Computed values

* ordered TiSbTe0.5Se0.5 [Imm2, orthorhombic]: r2SCAN average volume per atom 22.3 Å³/atom
* Mn5Rh [P-62m, hexagonal]: PBEsol lattice constant a 4.353 Å, lattice constant c 3.973 Å, mass per unit volume 9.617 g/cm³, avg. NN distance rNN 2.453 Å, minimum nearest-neighbour distance 2.446 Å
* beta-Mn-type Mo3Al2C, manganese dopant on a molybdenum site, 1 out of 12: PBEsol lattice constant a 6.797 Å, average distance from the impurity site to the 2 nearest atoms 2.013 Å, relative change in volume per atom -1.065 %
* Co6Al5Ge [Cmmm, orthorhombic]: PBEsol lowest Γ-point phonon frequency excluding acoustic modes (imaginary reported as negative) 146.6 1/cm
* Ni2Ge [P63/mmc], Cr substituting for Ge, 25% Cr: HSEsol (remark: doubtful: the cells may be in different spin or electronic states, so their differences needn't come from the stated change) density of states within about 0.4 eV of the Fermi energy 0.382 states/eV per atom, total spin moment per cell 4.696 μB
* Ti2TaNi (110) surface [P4/mmm, tetragonal], 4.2 Å thick: r2SCAN electron work function 4.24 eV
* MgLa2NbO6 [R-3], N substituting for O, 1 in 18: HSE06 ΔE_sub 1.48 eV
* Rh4PtAl5 [P4/mmm, tetragonal], neutral aluminum-site vacancy (site 2 of 3), 40-atom simulation cell: PBEsol density of states within about 0.4 eV of the Fermi energy 0.306 states/eV per atom
* AgCu4 [I4/mmm, tetragonal], nickel dopant on a copper site (next to 12 Cu), 1 out of 20: r2SCAN+rVV10 ΔE_sub 0.05 eV
* Ba2Sr4MgIn [P4mm]: PBEsol average volume per atom 44.6 Å³/atom
* half-Heusler LuPtSb (110) surface [F-43m, cubic], 13.7 Å thick: PBEsol calculated bandgap energy 0.00 eV
* ordered HfS1.5Se0.5 [Pm, monoclinic], 2D form, 1 ML: HSE06+D3 ionization potential (IP) 6.60 eV
* Cu2ZnSiO4 (010) surface [C2/m, monoclinic], 4.2 Å thick: HSE12 calculated Eg (direct) 2.048 eV
* BaCa2LaAg4 [R-3m, rhombohedral], strontium dopant on a barium site, 1 out of 4: PET-OMat-S (machine-learned potential) ΔE_sub -0.14 eV
* ordered InGaS1.5Se1.5 [R3, rhombohedral], neutral copper interstitial, 40-atom cell, μi = μi(pure element): r2SCAN (remark: doubtful) E_form 0.47 eV
* Ta2V3Ni [R-3m, rhombohedral], molybdenum dopant on a tantalum site, 1 out of 8: PBEsol lattice constant a 4.848 Å, lattice constant c 12.37 Å, average distance from the impurity site to the 16 nearest atoms 2.903 Å, relative change in volume per atom -0.718 %